First-principles data

compound & space group & theory & result & measured \\
\hline
Cd$_{4}$SeS$_{3}$ & R3m, #160 & a calculation of effective masses (r2SCAN on HSE06's structure, without spin-orbit coupling) & density-of-states mass of the electrons 0.14 mₑ; density-of-states mass of the holes 2.24 mₑ; mean hole mass 1.05 mₑ; electrons' least distance to the next band, among the states near their edge 1.41 eV; electron mass in the lightest direction 0.15 mₑ; electron mass in the heaviest direction 0.15 mₑ & - \\
CaAs$_{2}$O$_{6}$ & P-31m, #162 & r²SCAN & density-of-states mass of the electrons 0.49 mₑ; density-of-states mass of the holes 17.87 mₑ; electrons' least distance to the next band, among the states near their edge 1.64 eV; electron mass in the lightest direction 0.44 mₑ; electron mass in the heaviest direction 0.67 mₑ; distance from the electrons' edge to the other spin's 0.00 eV & - \\
InAlSb2 & P-4m2 & a calculation of effective masses (r2SCAN on HSE06's structure, without spin-orbit coupling) & density-of-states mass of the electrons 0.15 mₑ; density-of-states mass of the holes 0.73 mₑ; mean hole mass 0.32 mₑ; electrons' least distance to the next band, among the states near their edge 0.31 eV; electron mass in the lightest direction 0.11 mₑ; electron mass in the heaviest direction 0.13 mₑ & - \\
zinc-blende MgSe & F-43m & r2SCAN, without spin-orbit coupling, at 300 K & density-of-states mass of the electrons 0.22 mₑ; density-of-states mass of the holes 4.94 mₑ & - \\
SrLu2S4 & Pnma & r2SCAN+rVV10 & density-of-states mass of the electrons 0.54 mₑ; density-of-states mass of the holes 1.30 mₑ; electrons' least distance to the next band, among the states near their edge 0.35 eV; electron mass in the lightest direction 0.27 mₑ; electron mass in the heaviest direction 0.99 mₑ; distance from the electrons' edge to the other spin's 0.00 eV & - \\
Ca2Pb3O8 & C2/m & r2SCAN, at 300 K & density-of-states mass of the electrons 0.37 mₑ; density-of-states mass of the holes 7.98 mₑ & - \\
SrLu$_{2}$Se$_{4}$ & Pnma, #62 & r2SCAN+rVV10 & density-of-states mass of the electrons 0.52 mₑ; density-of-states mass of the holes 1.07 mₑ; electrons' least distance to the next band, among the states near their edge 0.29 eV; electron mass in the lightest direction 0.24 mₑ; electron mass in the heaviest direction 1.01 mₑ; distance from the electrons' edge to the other spin's 0.00 eV & - \\
Ba2TiOF6 & C2/m & r2SCAN+U+rVV10, without spin-orbit coupling, at 300 K & density-of-states mass of the electrons 12.82 mₑ; density-of-states mass of the holes 35.39 mₑ & - \\
Ba$_{2}$ZnTeO$_{6}$ & Fm-3m, #225 & r2SCAN, without spin-orbit coupling, at 300 K & density-of-states mass of the electrons 0.25 mₑ; density-of-states mass of the holes 7.16 mₑ & - \\
2H-CdI2 & P-3m1 & r2SCAN+rVV10 & density-of-states mass of the electrons 1.90 mₑ; density-of-states mass of the holes 5.06 mₑ; electrons' least distance to the next band, among the states near their edge 2.52 eV; electron mass in the lightest direction 0.43 mₑ; electron mass in the heaviest direction 1.03 mₑ; distance from the electrons' edge to the other spin's 0.00 eV & - \\
monoclinic Ga$_{2}$S$_{3}$ & - & a calculation of effective masses (r2SCAN on HSE06's structure, without spin-orbit coupling) & density-of-states mass of the electrons 0.30 mₑ; density-of-states mass of the holes 3.29 mₑ; mean hole mass 1.55 mₑ; electrons' least distance to the next band, among the states near their edge 0.47 eV; electron mass in the lightest direction 0.23 mₑ; electron mass in the heaviest direction 0.37 mₑ & - \\
Ag$_{2}$ZnSiO$_{4}$ & Pc, #7 & r2SCAN, without spin-orbit coupling, at 300 K & density-of-states mass of the electrons 0.35 mₑ; density-of-states mass of the holes 12.77 mₑ & - \\
SnO$_{2}$ & P-3m1, #164 & r2SCAN+rVV10 & density-of-states mass of the electrons 0.30 mₑ; density-of-states mass of the holes 12.80 mₑ; electrons' least distance to the next band, among the states near their edge 4.04 eV; electron mass in the lightest direction 0.27 mₑ; electron mass in the heaviest direction 0.39 mₑ; distance from the electrons' edge to the other spin's 0.00 eV & SnO2 (P42/mnm): electron mass = 0.3 m_e (density-of-states) \\
InCl2 & Pnna & a calculation of effective masses (r2SCAN on HSE06's structure, without spin-orbit coupling) & density-of-states mass of the electrons 1.78 mₑ; density-of-states mass of the holes 7.74 mₑ; mean hole mass 4.22 mₑ; electrons' least distance to the next band, among the states near their edge 0.10 eV; electron mass in the lightest direction 1.19 mₑ; electron mass in the heaviest direction 2.40 mₑ & - \\
LiBC$_{4}$N$_{4}$ & P-43m, #215 & a calculation of effective masses (r2SCAN on HSE06's structure, without spin-orbit coupling) & density-of-states mass of the electrons 8.84 mₑ; density-of-states mass of the holes 20.62 mₑ; mean hole mass 7.02 mₑ; electrons' least distance to the next band, among the states near their edge 0.00 eV; electron mass in the lightest direction 3.37 mₑ; electron mass in the heaviest direction 3.37 mₑ & - \\
KInAl$_{2}$Te$_{4}$ & I422, #97 & a calculation of effective masses (r2SCAN on HSE06's structure, without spin-orbit coupling) & density-of-states mass of the electrons 1.56 mₑ; density-of-states mass of the holes 6.51 mₑ; mean hole mass 1.51 mₑ; electrons' least distance to the next band, among the states near their edge 0.31 eV; electron mass in the lightest direction 0.27 mₑ; electron mass in the heaviest direction 0.78 mₑ & - \\